Calculations on Sc2GeTe [R-3m] with r²SCAN+rVV10 yield a modulus of elasticity in shear of 47 GPa and a modulus of elasticity in tension of 116 GPa.
Calculations on RbAuAl2Te4 [I41/acd] with DFT-r2SCAN yield a modulus of elasticity in shear of 9 GPa and a modulus of elasticity in tension of 23 GPa.
Calculations on NaLiCaMgP2 [No. 156] with DFT-r2SCAN yield a modulus of elasticity in shear of 39 GPa and a modulus of elasticity in tension of 93 GPa.
With r²SCAN+U, we obtain for KCuO2 [No. 47] a modulus of elasticity in shear of 31.3 GPa and a modulus of elasticity in tension of 80.5 GPa.
Calculations on Mg3CdSb8 [No. 21] with r²SCAN+rVV10 yield a modulus of elasticity in shear of 14 GPa and a modulus of elasticity in tension of 37 GPa.
With DFT-PBEsol, we obtain for Mo5Ge2As2 [C2/m] a modulus of elasticity in shear of 90 GPa and a modulus of elasticity in tension of 228 GPa.
With DFT-r2SCAN, we obtain for YSiHBrF3 [No. 6] a modulus of elasticity in shear of 12 GPa and a modulus of elasticity in tension of 30 GPa.
Calculations on VBeSi [No. 194] with DFT-r2SCAN yield a modulus of elasticity in shear of 107 GPa and a modulus of elasticity in tension of 262 GPa.
Calculations on wurtzite-derived Zn2PN3 with DFT-r2SCAN yield a modulus of elasticity in shear of 105 GPa and a modulus of elasticity in tension of 266 GPa.
Calculations on K3V5O14 [No. 157] with DFT-r2SCAN yield a modulus of elasticity in shear of 21 GPa and a modulus of elasticity in tension of 54 GPa.
Calculations on orthorhombic Pb2Sb2O7 [No. 46] with DFT-PBEsol yield a modulus of elasticity in shear of 68 GPa and a modulus of elasticity in tension of 172 GPa.
With DFT-PBEsol, we obtain for Y2Cu3Ga5 [No. 99] a modulus of elasticity in shear of 45 GPa and a modulus of elasticity in tension of 118 GPa.
Calculations on Ta4ReSi2As [No. 140] with DFT-PBEsol yield a modulus of elasticity in shear of 91 GPa and a modulus of elasticity in tension of 243 GPa.
Calculations on RaPtBi [No. 187] with r²SCAN+rVV10 yield a modulus of elasticity in shear of 19 GPa and a modulus of elasticity in tension of 50 GPa.
With DFT-PBEsol, we obtain for BaBeGe [No. 194] a modulus of elasticity in shear of 34 GPa and a modulus of elasticity in tension of 82 GPa.
Calculations on VO(SO4) [No. 5] with r²SCAN+U yield a modulus of elasticity in shear of 53 GPa and a modulus of elasticity in tension of 120 GPa.
With DFT-r2SCAN, we obtain for NaYMgF6 [P3] a modulus of elasticity in shear of 45 GPa and a modulus of elasticity in tension of 116 GPa.
With r²SCAN+rVV10, we obtain for Cs2TlAs3P4 [No. 36] a modulus of elasticity in shear of 6 GPa and a modulus of elasticity in tension of 16 GPa.
Calculations on MgWO4 [No. 12] with DFT-r2SCAN yield a modulus of elasticity in shear of 28 GPa and a modulus of elasticity in tension of 76 GPa.
With r²SCAN+D4, we obtain for HfNbBi2 [No. 38] a modulus of elasticity in shear of 56 GPa and a modulus of elasticity in tension of 142 GPa.
With r²SCAN+rVV10, we obtain for Rb2PdP2 [Cmcm] a modulus of elasticity in shear of 13 GPa and a modulus of elasticity in tension of 34 GPa.
Calculations on Sr3C6F5 [P-6m2] with DFT-r2SCAN yield a modulus of elasticity in shear of 56 GPa and a modulus of elasticity in tension of 145 GPa.
Calculations on PdGeS [No. 198] with r²SCAN+rVV10 yield a modulus of elasticity in shear of 66 GPa and a modulus of elasticity in tension of 168 GPa.
Calculations on MgAs2P2 [P41212] with r²SCAN+rVV10 yield a modulus of elasticity in shear of 37 GPa and a modulus of elasticity in tension of 92 GPa.
Calculations on MnTi2O6 [P42/mnm] with r²SCAN+U yield a modulus of elasticity in shear of 121 GPa and a modulus of elasticity in tension of 310 GPa.
Calculations on Ca4Bi6O13 [No. 38] with DFT-r2SCAN yield a modulus of elasticity in shear of 29 GPa and a modulus of elasticity in tension of 76 GPa.
With DFT-r2SCAN, we obtain for tetragonal PdO a modulus of elasticity in shear of 36 GPa and a modulus of elasticity in tension of 102 GPa.
Calculations on Bi2SnTe4 [R-3m] with r²SCAN+rVV10 yield a modulus of elasticity in shear of 23 GPa and a modulus of elasticity in tension of 55 GPa.
With r²SCAN+U, we obtain for V2W2O11 [No. 166] a modulus of elasticity in shear of 34 GPa and a modulus of elasticity in tension of 83 GPa.
Calculations on Zr6BeAl3C8 [No. 6] with r²SCAN+rVV10 yield a modulus of elasticity in shear of 163 GPa and a modulus of elasticity in tension of 390 GPa.
With DFT-r2SCAN, we obtain for BaZrTeO6 [No. 149] a modulus of elasticity in shear of 37 GPa and a modulus of elasticity in tension of 99 GPa.
With DFT-r2SCAN, we obtain for ZrTaB4 [No. 191] a modulus of elasticity in shear of 229 GPa and a modulus of elasticity in tension of 539 GPa.